Calculated properties

With DFT (PBEsol), we obtain for a sheet of TiSnSe4 a DOS near E_F (about ±0.2 eV) of 0.224 states/eV per atom.
With SevenNet-l3i5+D3(BJ) (machine-learned potential), we obtain for Mg3CdS2Se2 [P3m1] (P = 8 GPa) a V/N of 22 A^3/atom.
With SevenNet-0 (machine-learned potential), we obtain for GaLuO3 [C2/m] (remark: without LO-TO splitting) a top zone-centre optical mode of 687 cm-1.
Calculations on ZnMgTe2 [R3m] (-1.5% [11-20] uniaxial strain, lateral dimensions fixed) with DFT (PBEsol) yield a calculated direct gap E_g,dir of 1.303 eV.
With PBE+U, we obtain for VCuMgF6 [P-31c] a net spin moment of 0.2 Bohr magnetons per atom.
With hybrid DFT (HSE06), we obtain for AlGaIn2SbAs3 [Pmm2] (ε_[010] = +1%, uniaxial) a calculated direct gap E_g,dir of 0.950 eV.
Calculations on InPb2SbO6 [P4/mmm] with DFT (PBE) yield a calculated energy band gap of 0.0 eV.
With SevenNet-l3i5+D3(BJ) (machine-learned potential), we obtain for Cu2InAlO4 [P2/m] a bulk modulus K of 159 GPa.